NbCuAg₂Te₄ (P-42m, no. 111)
functional: r²SCAN+rVV10
bulk modulus B0: 28 GPa

AgCu₈ (I4/mmm, no. 139)
functional: r2SCAN
bulk modulus B0: 154 GPa